{"compound": "Ca6PtO8", "space_group": "Fm-3m", "system": "N substituting for O (6-fold site), 1 in 32", "method": "DFT (PBEsol)", "energy of substitution [eV]": 5.80}
{"compound": "Mg2TiPd9", "space_group": "P4/mmm", "system": "W dopant on a Ti site, 1 in every 4 substituted", "method": "rev-vdW-DF2", "remark": "doubtful: it includes the strain energy of another functional's geometry", "energy of substitution [eV]": 1.91}
{"compound": "HgZnS2", "space_group": "Pna21", "system": "P dopant on a S site (site 1 of 2), 1 in every 16 substituted", "method": "hybrid DFT (HSE06)", "remark": "doubtful: it includes the strain energy of another functional's geometry", "energy of substitution [eV]": 2.48}
{"compound": "akimotoite (MgSiO3)", "space_group": "R-3", "system": "Ti dopant on a Si site, 1 in every 14 substituted", "method": "MACE-MPA-0 (machine-learned potential)", "energy of substitution [eV]": -0.78}
{"compound": "Ti2C", "space_group": "I41/amd", "system": "Fe dopant on a Ti site, 1 in every 16 substituted", "method": "DFT (PBEsol)", "energy of substitution [eV]": 1.74}
{"compound": "Hf4ZnGa", "space_group": "P4/mcc", "system": "Si substituting for Ga, 1 in 4", "method": "hybrid DFT (HSE06)", "energy of substitution [eV]": -0.98}
{"compound": "cotunnite HfO2", "space_group": "Pnma", "system": "Au substituting for Hf, 1 in 8", "method": "DFT (PBEsol)", "remark": "doubtful: two programs disagree under PBEsol", "energy of substitution [eV]": 12.32}
{"compound": "Mg2Rh", "space_group": "I4/mcm", "system": "Ag dopant on a Mg site, 1 in every 16 substituted", "method": "hybrid DFT (HSE06)", "energy of substitution [eV]": 1.10}
{"compound": "CuZnAs", "space_group": "F-43m", "system": "Ga dopant on a Zn site, 1 in every 8 substituted", "method": "DFT (r2SCAN)", "energy of substitution [eV]": 0.23}
{"compound": "Ir3Si2", "space_group": "P-3m1", "system": "Mn dopant on an Ir site (11-fold site), 1 in every 18 substituted", "method": "DFT (r2SCAN)", "energy of substitution [eV]": 0.84}
{"compound": "ScAgZn2", "space_group": "Fm-3m", "system": "Hf dopant on a Sc site, 1 in every 8 substituted", "method": "hybrid DFT (HSE06)", "remark": "doubtful: it includes the strain energy of another functional's geometry", "energy of substitution [eV]": 0.77}
{"compound": "CrAuSe4", "space_group": "P2/m", "system": "Mo dopant on a Cr site, 1 in every 4 substituted", "method": "DFT (PBEsol)", "energy of substitution [eV]": 0.76}